formula  symmetry  system  functional  remark  result
CdIn4Sb4Se  R3m  -  r2SCAN+rVV10  -  one-dimensional rms displacement of Cd atoms at 0 K 0.049 Å; one-dimensional rms displacement of In atoms at 0 K 0.044 Å; one-dimensional rms displacement of Sb atoms at 0 K 0.042 Å; one-dimensional rms displacement of Se atoms at 0 K 0.047 Å
CuC3NH4I  P-1  S substitutional on N (S_N), in equilibrium with the phases into which the crystal would decompose  r2SCAN+rVV10 with HSE06 band edges  -  formation energy E_f of the defect with charge 0 for a Fermi level at the top of the valence band 1.10 eV
FePt5P  P4/mmm  -  r2SCAN with spin–orbit coupling  -  MAE per unit volume 0.62 MJ/m³; MCA energy 0.40 meV per magnetic atom
MnCr2S4 (manganese thiochromite)  C2/m  -  r2SCAN with spin–orbit coupling  -  MAE per unit volume 0.069 MJ/m³; MCA energy 0.017 meV per magnetic atom
SrCrO3 (strontium chromite)  I4/mcm  -  r2SCAN+U  -  Cr 3d orbital occupancy per atom 4.0; occupied Cr 3d band center relative to the valence band maximum -3.69 eV; O 2p orbital occupancy per atom 5.0; occupied O 2p band center relative to the valence band maximum -3.19 eV
junction between In0.125Al0.3125Ga0.5625N and InAlN (In fraction 0.1875), coherently strained to (10−10)-oriented GaN  -  -  HSE06 with spin–orbit coupling  this method failed a lab check: barrier for holes  hole barrier from In0.125Al0.3125Ga0.5625N into In0.1875Al0.8125N 0.363 eV
NaCu3F8  C2/m  -  r2SCAN meta-GGA  -  mean atoms-in-molecules (AIM) charge on Na 0.91 e; mean atoms-in-molecules (AIM) charge on Cu 1.56 e; mean atoms-in-molecules (AIM) charge on F -0.70 e
PrCrO4  I41/amd  -  HSE06 hybrid DFT  4f levels left out  calculated minimum direct energy gap 2.22 eV
RhSiTe  P21/c  -  r2SCAN with spin–orbit coupling  The undoped crystal's own electrons and holes change the coefficient by 10 μV/K or more up to 10¹⁸ per cm³ at 600 K and up to 10¹⁹ at 900 K, and the second set's often at heavier doping and lower temperature too. Those values hang on the gap, and on giving electrons and holes the same relaxation time. r2SCAN usually makes a gap too narrow. HSE06 gives these bands a gap of 0.95 eV  undoped thermopower at room temperature with ∇T along the direction of best electrical conduction 366 uV/K
Cr3Pd2  C2/m  -  r2SCAN meta-GGA  -  chromium 3d density of states at the Fermi energy per eV per chromium atom 0.57; palladium 4d density of states at the Fermi energy per eV per palladium atom 0.36
La2AlN3  C2/c  -  r2SCAN with spin–orbit coupling  -  intrinsic thermopower at 900 K -549 uV/K
Sr5In3  I4/mcm  neutral Sr vacancy (V_Sr), site 4c at 0 0 0, Sr-rich  r2SCAN meta-GGA  ends as In on Sr's site beside a vacancy of In  formation energy 1.1 eV
CoAlO3  R-3  -  r2SCAN+U  -  electron polaron mass 3.9 m_0
TaPtS5  Cmcm  holes  HSE06 with spin–orbit coupling  -  Seebeck coefficient α for a doping density of 1e+18/cm³ at 900 K 3 uV/K
Ti2TaPt3  Imma  -  r2SCAN meta-GGA  -  principal EFG component Vzz at the Ta site -3.01 ×10²¹ V/m²; modulus of the tantalum nuclear quadrupole coupling e²Qq/h 231 MHz; highest zero-field quadrupole resonance frequency of the Ta nuclei 45.5 MHz
C8H7CuO2S  Pc  electrons  HSE06 with spin–orbit coupling  -  Seebeck coefficient α for a doping density of 1e+18/cm³ at room temperature -509 uV/K; Seebeck coefficient α for a doping density of 1e+19/cm³ at room temperature -311 uV/K; Seebeck coefficient α for a doping density of 1e+20/cm³ at room temperature -126 uV/K; Seebeck coefficient α for a doping density of 1e+21/cm³ at room temperature -49 uV/K
V2CoIr  P4/mmm  -  r2SCAN with spin–orbit coupling  -  Ir orbital magnetic moment (spin quantization axis along c) 0.023 Bohr magnetons; orbital moment of Ir for a-axis magnetisation 0.014 Bohr magnetons
BaAu2Ga5  Immm  -  r2SCAN meta-GGA  -  principal EFG component Vzz at the Au site 7.86 ×10²¹ V/m²; asymmetry parameter η of the Au EFG tensor 0.19
AgTa2Se2S4  C2/m  -  r2SCAN+rVV10  -  asymmetry parameter η of the Ag EFG tensor 0.03; asymmetry parameter η of the Ta EFG tensor 0.98
Hf2FeCo2IrAl2  P-4m2  -  r2SCAN with spin–orbit coupling  -  μ_orb of Fe (spins ∥ [1 −1 0]) 0.017 Bohr magnetons; μ_orb of Ir (spins ∥ [1 −1 0]) 0.012 Bohr magnetons; Fe orbital magnetic moment (spin quantization axis along c) 0.014 Bohr magnetons; Ir orbital magnetic moment (spin quantization axis along c) 0.011 Bohr magnetons
VFeCoZn  F-43m  -  r2SCAN meta-GGA  -  Néel temperature TN 508 K; MFA critical temperature Tc 703 K; Weiss temperature 19 K; magnon bandwidth 672 meV; maximum magnon velocity 76 km/s
CaY2Te4  P2/m  -  r2SCAN with spin–orbit coupling  The undoped crystal's own electrons and holes change the coefficient by 10 μV/K or more up to 10¹⁹ per cm³ at 900 K, and the second set's often at heavier doping and lower temperature too. Those values hang on the gap, and on giving electrons and holes the same relaxation time. r2SCAN usually makes a gap too narrow. HSE06 gives these bands a gap of 0.90 eV  intrinsic thermopower at room temperature -75 uV/K
ScFeAl4  Pmma  -  r2SCAN meta-GGA  The state that began with all its spins parallel has moments of quite other sizes, and lies 18 meV per spin above this order in r2SCAN, which is far less than in the model. So its spins don't follow the model, and none of these values can be relied on  Weiss temperature -151 K; slowest magnon speed 100 km/s
Ba3Fe2AlO9  P-3m1  -  r2SCAN meta-GGA  -  magnetic ordering (Curie) temperature 290 K; spin-wave stiffness constant D 175 meV Å²; exchange stiffness 2.9 pJ/m